DFT results

β-Si3N4(10-10) slab whose bare face has undergone 6.0 (2 N → 3 O) substitutions per nm², reaction 2 N(surface) + 3 H2O(g) → 3 O(surface) + 2 NH3(g), 1.32 nm² cell
functional: RPBE//r2SCAN+rVV10
remark: not checked against measurements; the slab may be too thin
mean reaction energy between zero coverage and this coverage: -4.73 eV
mean ΔE_rxn from 4.5 nm⁻² up to this coverage: -1.23 eV

4H-SiC(0001), with one H on each top Si atom, after adsorbing 6.1 O per nm², reaction 1/2 O2(g) → O(surface), 0.98 nm² cell
functional: rev-vdW-DF2//r2SCAN+rVV10
remark: r2SCAN+rVV10 missed its lab check on metals; a rebuilt layer, which a real surface needn't reach; on the hexagonally stacked one of this polytype's two terraces; this coverage is unstable against its neighbours, or a lower structure was missed
mean reaction energy between zero coverage and this coverage: -3.65 eV
mean ΔE_rxn from 2.0 nm⁻² up to this coverage: -3.78 eV

initially clean Mo(110) after adsorption of 14.3 H atoms per nm², reaction H(g) → H(surface), 0.84 nm² cell
functional: rev-vdW-DF2//r2SCAN+rVV10
remark: r2SCAN+rVV10 missed its lab check
mean reaction energy between zero coverage and this coverage: -3.13 eV

hydroxylated monoclinic HfO2 (-111) slab, 2.3 terminal OH and 2.3 bridging OH per nm², 1.5 OH per nm² replaced by F, reaction OH(surface) + 1/2 F2(g) → F(surface) + 1/2 O2(g) + 1/2 H2(g), 1.31 nm² cell
functional: rev-vdW-DF2//r2SCAN+rVV10
remark: not checked against measurements
mean reaction energy between zero coverage and this coverage: -0.81 eV

β-Ga2O3(010) prehydroxylated to 5.8 terminal and 5.8 bridging OH per nm² and then modified by exchanging 8.7 OH per nm² for Cl, reaction OH(surface) + 1/2 Cl2(g) → Cl(surface) + 1/2 O2(g) + 1/2 H2(g), 1.37 nm² cell
functional: r2SCAN+rVV10
remark: not checked against measurements; a rebuilt layer, which a real surface needn't reach
mean reaction energy between zero coverage and this coverage: 1.40 eV

initially clean Ir(111) after adsorption of 7.9 H atoms per nm², reaction 1/2 H2(g) → H(surface), 0.76 nm² cell
functional: rev-vdW-DF2//r2SCAN+rVV10
remark: r2SCAN+rVV10 missed its lab check
mean reaction energy between zero coverage and this coverage: -0.45 eV
mean ΔE_rxn from 5.2 nm⁻² up to this coverage: -0.39 eV

fluorine-modified In2O3(111) (bixbyite, bare starting surface, 10.1 substitutions/nm², each replacing one O with 2 F), reaction O(surface) + F2(g) → 2 F(surface) + 1/2 O2(g), 1.78 nm² cell
functional: rev-vdW-DF2//r2SCAN+rVV10
remark: not checked against measurements; a rebuilt layer, which a real surface needn't reach
mean reaction energy between zero coverage and this coverage: -4.17 eV

initially clean Cu(110) after adsorption of 11.2 O atoms per nm², reaction H2O(g) → O(surface) + H2(g), 0.72 nm² cell
functional: rev-vdW-DF2//r2SCAN+rVV10
remark: r2SCAN+rVV10 missed its lab check; a rebuilt layer, which a real surface needn't reach; r2SCAN+rVV10's magnetism here may be an artefact
mean reaction energy between zero coverage and this coverage: 0.74 eV

(2×1)-reconstructed Si0.5Ge0.5(100) surface with every dimer atom capped by a single H, after adsorbing 6.5 × 10¹⁴ O atoms/cm², reaction H2O(g) → O(surface) + H2(g), 1.23 nm² cell
functional: RPBE//r2SCAN+rVV10
remark: r2SCAN+rVV10 missed its lab check on metals; a rebuilt layer, which a real surface needn't reach; one random arrangement of the alloy
mean reaction energy between zero coverage and this coverage: -0.81 eV

H-terminated Si(110) (one H per top Si atom) with 2.4 H per nm² replaced by Cl, reaction H(surface) + HCl(g) → Cl(surface) + H2(g), 1.25 nm² cell
functional: RPBE//r2SCAN+rVV10
remark: r2SCAN+rVV10 missed its lab check on metals
mean reaction energy between zero coverage and this coverage: -0.55 eV
mean ΔE_rxn from 0.8 nm⁻² up to this coverage: -0.54 eV

RuAl(110) surface carrying 12.0 adsorbed bromine atoms per nm², with no adsorbates beforehand, reaction 1/2 Br2(g) → Br(surface), 1.00 nm² cell
functional: rev-vdW-DF2//r2SCAN+rVV10
remark: r2SCAN+rVV10 missed its lab check; a rebuilt layer, which a real surface needn't reach; r2SCAN+rVV10's magnetism here may be an artefact
mean reaction energy between zero coverage and this coverage: -1.60 eV
mean ΔE_rxn from 8.0 nm⁻² up to this coverage: -0.86 eV

bare anatase TiO2(101) after bromine-for-oxygen substitution (3.4 O nm⁻² replaced, Br:O exchange ratio 2:1), reaction O(surface) + 2 HBr(g) → 2 Br(surface) + H2O(g), 1.16 nm² cell
functional: rev-vdW-DF2//r2SCAN+rVV10
remark: not checked against measurements
mean reaction energy between zero coverage and this coverage: -0.76 eV
mean ΔE_rxn from 2.6 nm⁻² up to this coverage: -0.18 eV

initially clean Al(110) after adsorption of 6.7 Br atoms per nm², reaction Br(g) → Br(surface), 0.90 nm² cell
functional: rev-vdW-DF2//r2SCAN+rVV10
remark: r2SCAN+rVV10 missed its lab check
mean reaction energy between zero coverage and this coverage: -3.20 eV

Br-covered Ge(100) at 12.5 Br atoms/nm², starting from the clean p(2×2) buckled-dimer surface, reaction HBr(g) → Br(surface) + 1/2 H2(g), 1.28 nm² cell
functional: RPBE//r2SCAN+rVV10
remark: r2SCAN+rVV10 missed its lab check on metals; a rebuilt layer, which a real surface needn't reach
mean reaction energy between zero coverage and this coverage: -0.47 eV

AlN(10-10), with one OH on each top Al and one H on each top N, after replacing 4.3 OH per nm² by F, reaction OH(surface) + HF(g) → F(surface) + H2O(g), 0.93 nm² cell
functional: RPBE//r2SCAN+rVV10
remark: not checked against measurements; the starting surface has a lower form
mean reaction energy between zero coverage and this coverage: -0.53 eV
mean ΔE_rxn from 2.2 nm⁻² up to this coverage: -0.53 eV

initially unmodified, bare monoclinic ZrO2(-111) in which 0.8 O per square nanometre have each given way to 2 F, reaction O(surface) + 2 HF(g) → 2 F(surface) + H2O(g), 1.33 nm² cell
functional: rev-vdW-DF2//r2SCAN+rVV10
remark: not checked against measurements
mean reaction energy between zero coverage and this coverage: -2.36 eV

F-substituted hydroxylated hexagonal La2O3(0001) (rearranged OH termination, 5.0 OH replaced per nm²), reaction OH(surface) + HF(g) → F(surface) + H2O(g), 1.20 nm² cell
functional: HSE06//r2SCAN+rVV10
remark: not checked against measurements
mean reaction energy between zero coverage and this coverage: -0.88 eV
mean ΔE_rxn from 2.5 nm⁻² up to this coverage: -0.82 eV

initially bare cubic TaN(100), after adsorbing 10.4 Cl per nm², reaction 1/2 Cl2(g) → Cl(surface), 0.77 nm² cell
functional: rev-vdW-DF2//r2SCAN+rVV10
remark: not checked against measurements; a rebuilt layer, which a real surface needn't reach; r2SCAN+rVV10's magnetism here may be an artefact; the slab may be too thin; the starting surface has a lower form
mean reaction energy between zero coverage and this coverage: -2.34 eV
mean ΔE_rxn from 7.8 nm⁻² up to this coverage: -1.77 eV

initially clean Ru(0001) after adsorption of 15.9 S atoms per nm², reaction 1/2 S2(g) → S(surface), 0.76 nm² cell
functional: r2SCAN+rVV10
remark: this method missed its lab check; a rebuilt layer, which a real surface needn't reach
mean reaction energy between zero coverage and this coverage: -2.08 eV
mean ΔE_rxn from 11.9 nm⁻² up to this coverage: -0.94 eV

initially bare GaAs(110), after adsorbing 4.4 Cl per nm², reaction 1/2 Cl2(g) → Cl(surface), 1.35 nm² cell
functional: HSE06//r2SCAN+rVV10
remark: r2SCAN+rVV10 missed its lab check on metals; a rebuilt layer, which a real surface needn't reach
mean reaction energy between zero coverage and this coverage: -1.70 eV
mean ΔE_rxn from 3.0 nm⁻² up to this coverage: -1.91 eV

low-quartz SiO2(0001), initially bare with surface Si-O-Si linkages, after 1.4 O per square nanometer are each substituted with 2 Cl, reaction O(surface) + 2 HCl(g) → 2 Cl(surface) + H2O(g), 1.44 nm² cell
functional: r2SCAN+rVV10
remark: not checked against measurements; a rebuilt layer, which a real surface needn't reach
mean reaction energy between zero coverage and this coverage: 0.25 eV
mean ΔE_rxn from 0.7 nm⁻² up to this coverage: 0.21 eV

initially bare α-MoO3(010), after replacing 0.8 O per nm² by 2 F each, reaction O(surface) + 2 HF(g) → 2 F(surface) + H2O(g), 1.29 nm² cell
functional: (RPA+rSE)@PBEsol//r2SCAN+rVV10
remark: not checked against measurements; rSE may overbind here; the slab may be too thin
mean reaction energy between zero coverage and this coverage: 0.00 eV

InP(110) surface carrying 20.4 adsorbed fluorine atoms per nm², with no adsorbates beforehand, reaction HF(g) → F(surface) + 1/2 H2(g), 1.47 nm² cell
functional: RPBE//r2SCAN+rVV10
remark: r2SCAN+rVV10 missed its lab check on metals; a rebuilt layer, which a real surface needn't reach
mean reaction energy between zero coverage and this coverage: -0.31 eV

hydroxylated α-Al2O3(0001) (15.3 nm⁻² bridging OH) with 15.3 nm⁻² of the OH exchanged for Cl, reaction OH(surface) + 1/2 Cl2(g) → Cl(surface) + 1/2 O2(g) + 1/2 H2(g), 1.37 nm² cell
functional: RPBE//r2SCAN+rVV10
remark: not checked against measurements; a rebuilt layer, which a real surface needn't reach
mean reaction energy between zero coverage and this coverage: 1.74 eV